First-principles data

r2SCAN run on Zr2HfN2 (Immm) finished: bulk modulus = 200 GPa
LDA run on Zn4Pt5Co (P4/mmm) finished: magnetic moment = 0.23 μB/atom
r2SCAN run on Zr2Te (Cmcm), (010) biaxial strain, ε = +3% finished: density of states within about 0.2 eV of the Fermi level = 0.646 states/eV per atom, energy relative to the unstrained cell = 21.73 meV/atom, mean in-plane stress, positive in tension = 4.920 GPa
PBEsol run on AuSi2 (Pbca) finished: volume = 17.1 Å³/atom
MACE-MPA-0 (machine-learned potential) run on MoWLu2 (P4mm) finished: elastic constant C44 = 48.24 GPa, Poisson's ratio (Hill average) = 0.282, longitudinal speed of sound in a polycrystal = 3.616 km/s, transverse speed of sound in a polycrystal = 1.991 km/s, elastic Debye temperature = 238.3 K
PET-OMat-S (machine-learned potential) run on Lu2S2Te (P-3m1) (remark: without LO-TO splitting) finished: highest zone-center phonon = 281 cm-1
r2SCAN+rVV10 run on Mo2HfSe4Te2 (P3m1) finished: density = 7.112 g/cm³, mean distance to the nearest neighbour = 2.646 Å, lattice constant a = 3.504 Å, lattice constant c = 20.68 Å, mean distance from the Hf site to its 6 nearest neighbours = 2.644 Å
Stillinger-Weber (force field) run on Zn2Hg3Se2Te3 (Imm2) finished: volume = 28.9 Å³/atom
HSE06 run on La2Cu2AlInGa4 (Pmm2), on the lattice of La2Au2AlInGa4 finished: density of states within about 0.2 eV of the Fermi level = 0.248 states/eV per atom
PBEsol run on Hg4Cd2S3Se3 (P3m1), (0001) biaxial strain, ε = +3.6% finished: energy relative to the unstrained cell = 18.99 meV/atom, mean in-plane stress, positive in tension = 3.062 GPa
LDA run on Pb2In6Ba (P4/mmm) finished: density of states within about 0.2 eV of the Fermi level = 0.538 states/eV per atom
PBEsol run on Ni4Pt4Mn3 (Immm) (remark: not the ground state) finished: computed band gap = 0.00 eV